Calculated properties

DFT (r2SCAN) run on LiIrGa2 (Fm-3m) finished: bulk modulus = 142 GPa
DFT (r2SCAN) run on LaYZr2O7 (Imma) finished: bulk modulus = 173 GPa
DFT (r2SCAN) run on Sc2Ti2BiSb (I4mm) finished: bulk modulus = 79 GPa
DFT (r2SCAN) run on Na2CoS2 (Ibam) finished: bulk modulus = 37 GPa
DFT (r2SCAN) run on La2Zn4GeSi3 (P-4m2) finished: bulk modulus = 84 GPa
DFT (r2SCAN) run on La2GaSn (Amm2) finished: bulk modulus = 57 GPa
DFT (r2SCAN) run on Ga2O3 (R-3) finished: bulk modulus = 190 GPa [expt.: Ga2O3 (β, C2/m): bulk modulus = 185 GPa (single crystal)]
DFT (r2SCAN) run on Sr3Rh7B2 (R-3m) finished: bulk modulus = 127 GPa